{"formula": "Pt", "sg": "Cmcm", "xc": "LDA", "remark": "without LO-TO splitting", "highest optical phonon frequency at Γ [1/cm]": 185}
{"formula": "stannite CuZn₂InS₄", "case": "[110] axis strained uniaxially by +2.4%", "xc": "r2SCAN", "remark": "without LO-TO splitting", "highest optical phonon frequency at Γ [1/cm]": 332}
{"formula": "Hg₃Ga₃S₃Te₂Se", "sg": "P31m", "xc": "LDA", "remark": "without LO-TO splitting", "highest optical phonon frequency at Γ [1/cm]": 355}
{"formula": "Be₂CdZnO₄", "sg": "P3m1", "xc": "r2SCAN", "remark": "without LO-TO splitting", "highest optical phonon frequency at Γ [1/cm]": 972}
{"formula": "SnAlSe", "sg": "P4/nmm", "xc": "optPBE-vdW", "remark": "without LO-TO splitting", "highest optical phonon frequency at Γ [1/cm]": 152}
{"formula": "LaPtNAs", "sg": "P4/nmm", "xc": "PET-OMat-S (machine-learned potential)", "remark": "without LO-TO splitting", "highest optical phonon frequency at Γ [1/cm]": 654}
{"formula": "stannite Cu₂ZnGeS₄", "sg": "I-42m", "case": "+2.4% strain along [001], no Poisson relaxation", "xc": "MACE-MPA-0+D3(BJ) (machine-learned potential)", "remark": "without LO-TO splitting", "highest optical phonon frequency at Γ [1/cm]": 342}
{"formula": "In3Ga2P4Sb", "sg": "R3m", "case": "+1.6% biaxial strain in the (0001) plane", "xc": "PET-OMAD-S (machine-learned potential)", "remark": "without LO-TO splitting", "highest optical phonon frequency at Γ [1/cm]": 345}
{"formula": "IrRhZnAl", "sg": "F-43m", "case": "(110) biaxial strain, ε = -1.6%", "xc": "HSE06", "remark": "without LO-TO splitting", "highest optical phonon frequency at Γ [1/cm]": 342}
{"formula": "Hg4SSeTe2", "sg": "P3m1", "case": "on the lattice of Cd4SSeTe2", "xc": "r2SCAN", "remark": "without LO-TO splitting", "highest optical phonon frequency at Γ [1/cm]": 247}
{"formula": "CrPb₂", "sg": "P6₄22", "xc": "PBEsol", "remark": "without LO-TO splitting", "highest optical phonon frequency at Γ [1/cm]": 107}
{"formula": "LiBeAs", "sg": "P4/nmm", "case": "(100) biaxial strain, ε = +3%", "xc": "PBEsol", "remark": "without LO-TO splitting", "highest optical phonon frequency at Γ [1/cm]": 547}
{"formula": "In₅AlAs₆", "sg": "P3m1", "case": "[1-100] axis strained uniaxially by -2.25%", "xc": "N12", "remark": "without LO-TO splitting", "highest optical phonon frequency at Γ [1/cm]": 365}
{"formula": "CdZn₂Se₃", "sg": "P3m1", "xc": "PBEsol", "remark": "without LO-TO splitting", "highest optical phonon frequency at Γ [1/cm]": 237}
{"formula": "CaLa2Ga3", "sg": "P4/mmm", "case": "-1.2% uniaxial strain along [001]", "xc": "r2SCAN", "remark": "without LO-TO splitting", "highest optical phonon frequency at Γ [1/cm]": 183}
{"formula": "LuLiSSe", "sg": "R-3m", "xc": "PET-OMAD-S (machine-learned potential)", "remark": "without LO-TO splitting", "highest optical phonon frequency at Γ [1/cm]": 318}
{"formula": "MnHfCl₆", "sg": "R-3", "xc": "HSE06", "remark": "without LO-TO splitting", "highest optical phonon frequency at Γ [1/cm]": 344}
{"formula": "Hf2RuPd", "sg": "Fm-3m", "xc": "WC", "remark": "without LO-TO splitting", "highest optical phonon frequency at Γ [1/cm]": 157}
{"formula": "RuRh3", "sg": "P-6m2", "xc": "SevenNet-0 (machine-learned potential)", "remark": "without LO-TO splitting", "highest optical phonon frequency at Γ [1/cm]": 217}
{"formula": "Ba2HfZrO6", "sg": "Fm-3m", "case": "-1% biaxial strain in the (001) plane", "xc": "PBEsol", "remark": "without LO-TO splitting", "highest optical phonon frequency at Γ [1/cm]": 832}
{"formula": "LiTiRhGe", "sg": "F-43m", "xc": "PBEsol", "remark": "without LO-TO splitting", "highest optical phonon frequency at Γ [1/cm]": 440}
{"formula": "TiV₃C₂P₂", "sg": "P3m1", "xc": "MACE-MPA-0 (machine-learned potential)", "remark": "without LO-TO splitting", "highest optical phonon frequency at Γ [1/cm]": 524}
{"formula": "VSb₄", "sg": "C2/c", "xc": "PET-OMat-S (machine-learned potential)", "remark": "without LO-TO splitting", "highest optical phonon frequency at Γ [1/cm]": 242}
{"formula": "Mg₂InNbO₆", "sg": "R3", "case": "keeping the Mg₂LaNbO₆ lattice", "xc": "MACE-MPA-0 (machine-learned potential)", "remark": "without LO-TO splitting", "highest optical phonon frequency at Γ [1/cm]": 671}
{"formula": "Ga₃Al₅As₄Bi₄", "sg": "R3m", "xc": "PBEsol", "remark": "without LO-TO splitting", "highest optical phonon frequency at Γ [1/cm]": 356}
{"formula": "CdSiF6", "sg": "R-3", "xc": "PBEsol", "remark": "without LO-TO splitting", "highest optical phonon frequency at Γ [1/cm]": 688}
{"formula": "Ti₄AuSiN₂", "sg": "P-6m2", "xc": "PBEsol", "remark": "without LO-TO splitting", "highest optical phonon frequency at Γ [1/cm]": 605}
{"formula": "ZrSn₆", "sg": "Fm-3m", "xc": "PBEsol", "remark": "without LO-TO splitting", "highest optical phonon frequency at Γ [1/cm]": 160}
{"formula": "GaAl₂N₃", "sg": "Imm2", "case": "(001) biaxial strain, ε = -1%", "xc": "r2SCAN", "remark": "without LO-TO splitting", "highest optical phonon frequency at Γ [1/cm]": 744}
{"formula": "BiMoN₃", "sg": "Cmcm", "case": "(001) biaxial strain, ε = -3%", "xc": "PET-OMat-S (machine-learned potential)", "remark": "without LO-TO splitting", "highest optical phonon frequency at Γ [1/cm]": 845}
{"formula": "KLa2NbO6", "sg": "C2/m", "case": "+1.5% biaxial strain in the (010) plane", "xc": "r2SCAN", "remark": "without LO-TO splitting", "highest optical phonon frequency at Γ [1/cm]": 781}
{"formula": "SrCa₂LaNi", "sg": "P4/mmm", "case": "(100) biaxial strain, ε = -1.5%", "xc": "HSE06", "remark": "without LO-TO splitting", "highest optical phonon frequency at Γ [1/cm]": 193}